Calculated properties

Calculations on the (11-20) face of Cu4Co3 (#160) (3.7 Å thick layer) with DFT-r2SCAN yield a total magnetic moment per atom of 0.82 μB/atom. Calculations on a neutral S vacancy (next to 1 Re and 2 Ta) in a sheet of ReMoTaS6 (supercell of 27 atoms) with DFT-PBEsol yield an ionization potential (IP) of 5.59 eV. Calculations on Cu4Ni3Co3 (#156) with DFT (LDA) yield a N(E) within ~0.4 eV of E_F of 0.920 states/eV per atom, a spin polarization near the Fermi level of -40.29 % and a maximum local spin moment of 1.592 μ_B. With DFT-HSE06, we obtain for IrRb2O2F4 (#12) (remark: doubtful: the cells may be in different spin or electronic states, so their differences needn't come from the stated change) a maximum local spin moment of 0.371 μ_B. Calculations on the (11-20) face of CuCoO3 (#148) (7.2 Å thick layer) with DFT-HSE06 (remark: doubtful) yield a computed band-gap energy of 0.92 eV. Calculations on a Si substitutional on Al in ordered In0.75Al0.25As0.5Sb0.5 (#5) (1 in every 5 substituted) with DFT-PBEsol (remark: doubtful) yield a substitution energy E_sub of 0.96 eV. With DFT-PBEsol, we obtain for the (001) surface of Au6Cu5In (P2/m) (13.3 Å film) a work function Φ of 5.08 eV. With DFT-HSE06, we obtain for the (100) surface of Ti2VO6 (Pnnm) (9.3 Å film) a ⟨d_NN⟩ of 1.813 Å, a vertical distance between the film's topmost and bottommost nuclei of 9.017 Å and a minimum nearest-neighbour distance of 1.690 Å. Calculations on marcasite-type CoSe2 with DFT (LDA) yield a N(E) within ~0.2 eV of E_F of 0.810 states/eV per atom. With r2SCAN+D3(BJ), we obtain for a neutral Sn-on-Pb antisite in SnBi2PbO6 (#148) (40-atom supercell, referenced to the pure elements) (remark: doubtful: it includes the strain energy of another functional's geometry) a defect formation energy of 0.67 eV. With vdW-DF-C09, we obtain for the (110) surface of Ba2PoMnO6 (Fm-3m) (5.8 Å film) (remark: not the ground state) a maximum local spin moment of 2.472 μ_B. As measured, undoped CuYO2 (phase not stated) has an optical gap of 3.5 eV. Calculations on a Co substitutional on Cu in 3R-CuYO2 (1 in every 7 substituted) with DFT-HSE06 yield a computed largest gap near E_F of 2.977 eV, a computed energy gap between occupied and unoccupied states of 2.977 eV, a total spin magnetic moment of the cell of 2 μ_B and a maximum local spin moment of 2.028 μ_B. With r2SCAN+SOC, we obtain for MoTa7Si4 (#74) (far configuration) a N(E) within ~0.4 eV of E_F of 0.544 states/eV per atom and a pair interaction energy E_int (negative values indicate attraction) of -0.022 eV. With revTPSS, we obtain for W7Mo (P-4m2) a N(E) within ~0.4 eV of E_F of 0.460 states/eV per atom. Calculations on a P substitutional on Te in AlCuSeTe (#9) (1 in every 10 substituted) with r2SCAN-L (remark: doubtful: it includes the strain energy of another functional's geometry) yield a substitution energy E_sub of 0.49 eV. Calculations on a neutral Se vacancy (site 1 of 3) in ordered CdS0.4Se0.6 (#8) (supercell of 30 atoms) with DFT-r2SCAN yield a computed largest gap near E_F of 1.253 eV and a computed energy gap between occupied and unoccupied states of 1.253 eV. Calculations on a 2D sheet of PdSe6I2 (#2) (layer count 1) with HSE03 yield an ionization potential (IP) of 6.24 eV. Calculations on the (10-11) face of PtSrO3 (#148) (9.2 Å thick layer) with DFT-PBEsol yield an ionization potential (IP) of 5.00 eV. Calculations on the (010) face of Zn4Ca3 (#71) (8.8 Å thick layer) with DFT-r2SCAN yield a ⟨d_NN⟩ of 2.772 Å, a vertical distance between the film's topmost and bottommost nuclei of 6.726 Å and a minimum nearest-neighbour distance of 2.501 Å. Calculations on the (010) face of CuNi3Co6 (#38) (12.3 Å thick layer) with DFT-PBEsol yield a surface energy σ of 2.94 J/m2. With DFT-PBEsol, we obtain for Al3AuY4 (#123) (remark: without LO-TO splitting) a highest optical phonon frequency at Γ of 236 cm⁻¹. With N12, we obtain for a C substitutional on N (next to 3 Hf and 3 Zr) in ordered Hf0.375Zr0.625N (#166) (1 in every 16 substituted) a substitution energy E_sub of 1.18 eV. Calculations on the (001) face of BiSn2Ag (#11) (11.1 Å thick layer) with WC yield a surface energy σ of 0.48 J/m2. With DFT-PBEsol, we obtain for a neutral Te vacancy (next to 4 Bi and 2 In) in Bi3InTe4 (#139) (40-atom supercell, referenced to the pure elements) a defect formation energy of 0.56 eV.